With r2SCAN+D3(BJ), we obtain for monoclinic C₆Cl₄S₄ (space group #14) (remark: without LO-TO splitting) a maximum zone-center phonon frequency (no LO-TO splitting) of 1599 cm⁻¹.

With SG4, we obtain for tetragonal As₃Ga₂In₄Sb₃ (space group #115) an elastic tensor component C44 of 30.45 GPa, a polycrystalline Poisson's ratio ν (Hill average) of 0.303, an empirically estimated Vickers hardness of 3.556 GPa, an isotropic aggregate VP of 3.849 km s⁻¹, a transverse wave speed cT in a polycrystalline solid of 2.046 km s⁻¹ and a θD^el of 220.9 K.

Calculations on tetragonal N₂TeU₂ (space group #139) ([100]–[001] shear strain: +1.8%) with r²SCAN yield a net magnetic moment μ of 0.80 Bohr magnetons per atom.

Calculations on hexagonal lanthanum oxysulphide ((0001) in-plane biaxial strain of +3%) with B3PW91 yield a theoretical electronic band gap of 4.56 eV.

Calculations on monoclinic HfO₈TaTi₂ (space group #12) ((001) in-plane biaxial strain of +1.5%) with GGA-PBEsol yield an electronic density of states near the Fermi level (within about 0.4 eV) of 0.473 states/eV per atom, a spin polarisation near the Fermi level of 46.56 %, a maximum atom-resolved spin moment of 0.369 μB, an E(ε) − E(0) of 4.596 meV/atom and an average of the two in-plane principal stresses (tension taken as positive) of 4.603 GPa.

Calculations on monoclinic BiP₃Si₂Zn₂ (space group #5) with GGA-PBEsol yield a formation energy per atom of -0.12 eV atom⁻¹.

With PET-OMat-S (machine-learned potential), we obtain for tetragonal GeTa₈ (space group #139) an isotropic shear modulus μ (Hill approximation) of 48.04 GPa, a VRH-averaged elastic modulus E of 132.3 GPa, an elastic tensor component C11 of 220.7 GPa, an elastic tensor component C12 of 181.1 GPa, an elastic tensor component C13 of 143.9 GPa and an elastic tensor component C33 of 239.7 GPa.

With PET-OMat-S (machine-learned potential), we obtain for B2 RuV (space group #221) (relaxed from the CsCl structure type) an isotropic shear modulus μ (Hill approximation) of 68.56 GPa, a VRH-averaged elastic modulus E of 186.8 GPa, an elastic tensor component C11 of 285.0 GPa, an elastic tensor component C12 of 197.5 GPa, an elastic tensor component C44 of 92.66 GPa and a polycrystalline Poisson's ratio ν (Hill average) of 0.363.

Calculations on trigonal BaCo₄O₈Sr (space group #147) (+3% strain along [0001], no Poisson relaxation) with MACE-MPA-0 (machine-learned potential) yield an E(ε) − E(0) of 5.271 meV/atom and a stress along the uniaxial loading direction (positive for tension) of 3.696 GPa.

Calculations on trigonal Ba₃Co₂O₉Sc (space group #164) with HSE06 (remark: doubtful: the run may have ended in a false, metastable or unconverged electronic or spin state) yield a net magnetic moment μ of 0.20 Bohr magnetons per atom.

Calculations on cubic F₆HgRb₂ (space group #225) (-0.8% strain applied along the [001] axis) with r²SCAN yield a theoretical electronic band gap of 0.00 eV.

Calculations on monoclinic Au₆SnTi (space group #12) ((001) in-plane biaxial strain of +2.25%) with MACE-MPA-0 (machine-learned potential) (remark: doubtful: it relaxed to a cell whose proportions differ from the given one's by over 8%) yield an E(ε) − E(0) of 2.648 meV/atom and an average of the two in-plane principal stresses (tension taken as positive) of 1.000 GPa.

Calculations on Mn8N (space group Fm-3m) with GGA-PBEsol (remark: doubtful) yield an elastic tensor component C44 of 183.4 GPa, a maximum atom-resolved spin moment of 2.060 μB, a polycrystalline Poisson's ratio ν (Hill average) of 0.257, an isotropic aggregate VP of 7.069 km s⁻¹, a transverse wave speed cT in a polycrystalline solid of 4.043 km s⁻¹ and a θD^el of 619.0 K.

Calculations on rock-salt gallium(III) phosphide with HSE06 yield an electronic density of states near the Fermi level (within about 0.2 eV) of 0.453 states/eV per atom and a Fermi velocity averaged over the Fermi surface of 8.786 10⁵ m/s.

With r2SCAN+D3(BJ)-ATM, we obtain for TiTa2VS8 (space group P2/m) an atomic volume of 19.3 Å3/atom.

Calculations on rhombohedral SiTi₅ (space group #155) (5 GPa) with LAK yield an electronic density of states near the Fermi level (within about 0.2 eV) of 0.697 states/eV per atom.